SrCrReO6 [P312] by r2SCAN meta-GGA -> formation energy from the elements -2.35 eV per atom
ordered Sr2Sn0.125Si0.875O4 [P1] by r2SCAN0 -> formation energy from the elements -3.21 eV per atom
Zr7ReP16O56 [P-1] by PBE0 -> formation energy from the elements -2.70 eV per atom
MnNiAg2O4 [P2/c] by r2SCAN+U -> formation energy from the elements -1.17 eV per atom
AuRuSb6 [C2/m] by r2SCAN+rVV10 -> formation energy from the elements -0.11 eV per atom
TiCu16Y7O32 [P1] by r2SCAN+U -> formation energy from the elements -1.90 eV per atom
O'3-NaNiO2 [C2/m] by DFT (PBEsol) -> formation energy from the elements -1.16 eV per atom
Ti3Ga2C2 [P-3m1] by r2SCAN meta-GGA -> formation energy from the elements -0.77 eV per atom
Rh31W [Pm-3m] by revTPSS -> formation energy from the elements -0.03 eV per atom
Rb4SiTe4 [P4_2/nmc] by r2SCAN+rVV10 -> formation energy from the elements -0.98 eV per atom
GaNd5Se4 [I4/m] by r2SCAN+rVV10 -> formation energy from the elements -1.90 eV per atom
InCd2CuS4 [Cm] by HSE06 hybrid DFT -> formation energy from the elements -0.67 eV per atom
NiCoAs [Amm2] by r2SCAN meta-GGA -> formation energy from the elements -0.10 eV per atom
ordered MgGe0.5Si0.5N2 [Pmn2_1] by r2SCANh -> formation energy from the elements -1.01 eV per atom
W2N [P63/mmc] by DFT (PBEsol) -> formation energy from the elements -0.33 eV per atom [experiment: W2N (face-centred cubic, Fm-3m): formation enthalpy -17.2 kcal/mol]
Ga20BiLa11O48 [F222] by HSE06 hybrid DFT -> formation energy from the elements -2.53 eV per atom
Nb6Ta5Hf [Immm] by r2SCAN meta-GGA -> formation energy from the elements 0.03 eV per atom
Cu7YLa8O24 [Pm-3m] by r2SCAN+U -> formation energy from the elements -2.38 eV per atom
Al6MoTi [P4/mmm] by r2SCAN meta-GGA -> formation energy from the elements -0.40 eV per atom
NbMnO4 [P-1] by r2SCAN meta-GGA -> formation energy from the elements -2.56 eV per atom
WY7Si8O28 [P1] by r2SCAN0 -> formation energy from the elements -3.41 eV per atom
ZrNBr [Pmmn] by r2SCAN+rVV10 -> formation energy from the elements -1.90 eV per atom
Sc2BiO2 [I4/mmm] by DFT (PBEsol) -> formation energy from the elements -2.64 eV per atom
NiCu3O6 [P2/m] by r2SCAN meta-GGA -> formation energy from the elements -0.66 eV per atom